DFT results

## Ca2PdNiZn in Imm2, +3% biaxial strain in the (001) plane
DFT (r2SCAN) results
density of states within about 0.2 eV of the Fermi level: 0.474 states/eV per atom
energy relative to the unstrained cell: 10.53 meV/atom
mean in-plane stress, positive in tension: 2.793 GPa

## Fr2NaGaCl3F3 in Fmm2
hybrid DFT (HSE06) results
remark: doubtful: it includes the strain energy of another functional's geometry
energy of mixing from Fr2NaGaF6 and Fr2NaGaCl6 in the Fm-3m structure: 41.53 meV/atom

## MoReS3Se in P3m1
rVV10 results
formation energy: -0.58 eV per atom

## Al3NAs2 in I-4m2, +1.5% biaxial strain in the (001) plane
PET-MAD-S 1.6+D3(BJ) (machine-learned potential) results
mean lattice thermal conductivity at 300 K: 20.20 W/(m K)
lattice thermal conductivity across the c axis at 300 K: 22.06 W/(m K)
mean lattice thermal conductivity at 300 K with a single isotope of each element: 20.20 W/(m K)

## WHfS4 in P-6m2, on the lattice of WMoS4
DFT (r2SCAN) results
density of states within about 0.2 eV of the Fermi level: 0.132 states/eV per atom

## AgCdAlS3 in Cm
hybrid DFT (HSE06) results
volume: 22.8 Å³ per atom

## TiSi2C3 in P3m1, at 15 GPa
evGW0@r²SCAN results
theoretical smallest direct gap: 1.963 eV

## Ti3Ir2NiAl3 in P-62m
r²SCAN+rVV10 results
formation energy: -0.85 eV per atom